ZrC (No. 186), started as P63mc (form 2); PBE0@PBE; theoretical band gap E_g 1.81 eV
NaLiTaNbO₆ (No. 146); GGA-PBE; mean atomic volume 11.7 Å³/atom